Task: estimate the r²SCAN+U+rVV10 result for CsMn4Cl9 [I41/a].
Answer: mean Bader basin volume (Cs) 37.9 Å³, mean Bader basin volume (Mn) 11.2 Å³ and mean Bader basin volume (Cl) 29.2 Å³

Q: What does r2SCAN give for Li5Au6Sn [Immm]?
A: The mean Bader basin volume (Li) is 3.2 Å³, the mean Bader basin volume (Au) is 25.8 Å³ and the mean Bader basin volume (Sn) is 18.9 Å³.

Task: estimate the r2SCAN result for Hf2Te [C2/m].
Answer: mean Bader basin volume (Hf) 19.6 Å³ and mean Bader basin volume (Te) 32.9 Å³

Task: estimate the r²SCAN+rVV10 result for Ba3PtSe2 [Immm].
Answer: mean Bader basin volume (Ba) 27.8 Å³, mean Bader basin volume (Pt) 41.3 Å³ and mean Bader basin volume (Se) 41.8 Å³

Q: What does r2SCAN give for W5N6 [P63/mcm]?
A: The mean Bader basin volume (W) is 11.2 Å³ and the mean Bader basin volume (N) is 10.0 Å³.

Task: estimate the r2SCAN result for HfRuPdGa [I-4m2].
Answer: mean Bader basin volume (Hf) 12.4 Å³, mean Bader basin volume (Ru) 18.8 Å³, mean Bader basin volume (Pd) 17.7 Å³ and mean Bader basin volume (Ga) 13.4 Å³

Q: What does r2SCAN give for AmHg2Cd [Fm-3m]?
A: The mean Bader basin volume (Am) is 22.0 Å³, the mean Bader basin volume (Hg) is 26.7 Å³ and the mean Bader basin volume (Cd) is 22.0 Å³.

Q: What does r2SCAN give for Y2CuSe4 [P21/m]?
A: The mean Bader basin volume (Y) is 15.4 Å³, the mean Bader basin volume (Cu) is 12.9 Å³ and the mean Bader basin volume (Se) is 28.4 Å³.

Q: What does r2SCAN give for Sc2ZrNiCu2In3 [Amm2]?
A: The mean Bader basin volume (Sc) is 11.9 Å³, the mean Bader basin volume (Zr) is 15.8 Å³, the mean Bader basin volume (Ni) is 16.3 Å³, the mean Bader basin volume (Cu) is 20.4 Å³ and the mean Bader basin volume (In) is 22.2 Å³.

Q: What does r2SCAN give for CuGa2AsSe2 [Cmc21]?
A: The mean Bader basin volume (Cu) is 15.9 Å³, the mean Bader basin volume (Ga) is 16.2 Å³, the mean Bader basin volume (As) is 27.1 Å³ and the mean Bader basin volume (Se) is 29.8 Å³.

Q: What does r²SCAN+rVV10 give for CsHgScCl6 [P312]?
A: The mean Bader basin volume (Cs) is 39.1 Å³, the mean Bader basin volume (Hg) is 19.8 Å³, the mean Bader basin volume (Sc) is 9.7 Å³ and the mean Bader basin volume (Cl) is 32.8 Å³.

Q: What does r2SCAN give for HfMnCu4 [F-43m]?
A: The mean Bader basin volume (Hf) is 14.2 Å³, the mean Bader basin volume (Mn) is 13.6 Å³ and the mean Bader basin volume (Cu) is 13.5 Å³.